{"formula": "La2RuAlO6", "sg": "P4/mmm", "xc": "PET-OMat-S (machine-learned potential)", "lowest zone-centre optic mode frequency (negative when imaginary) [cm-1]": -177.7}
{"formula": "rock-salt hafnium monocarbide", "case": "+2% equibiaxial strain in (001), other strain components zero", "xc": "RPBE", "lowest zone-centre optic mode frequency (negative when imaginary) [cm-1]": 365.6}
{"formula": "MnGa", "sg": "P4/mmm", "case": "at the lattice parameters of TiGa", "xc": "PET-OMat-S (machine-learned potential)", "lowest zone-centre optic mode frequency (negative when imaginary) [cm-1]": 127.4}
{"formula": "FeCoAu", "sg": "Pmm2", "xc": "EAM (force field)", "lowest zone-centre optic mode frequency (negative when imaginary) [cm-1]": 48.88}
{"formula": "In4Ga4P3As5", "sg": "P3m1", "xc": "MACE-MPA-0 (machine-learned potential)", "lowest zone-centre optic mode frequency (negative when imaginary) [cm-1]": 24.93}
{"formula": "ordered W0.5Mo0.5S2", "sg": "P-6m2", "case": "biaxially strained by +2.25% in the (0001) plane", "xc": "GFN1-xTB (tight binding)", "remark": "doubtful: it relaxed to a cell whose proportions differ from the given one's by over 8%", "lowest zone-centre optic mode frequency (negative when imaginary) [cm-1]": 21.75}
{"formula": "LaCaAlTiO6", "sg": "F-43m", "xc": "SevenNet-0 (machine-learned potential)", "lowest zone-centre optic mode frequency (negative when imaginary) [cm-1]": -169.0}
{"formula": "MoNiSi2", "sg": "P21", "xc": "PET-OMat-S (machine-learned potential)", "lowest zone-centre optic mode frequency (negative when imaginary) [cm-1]": 122.9}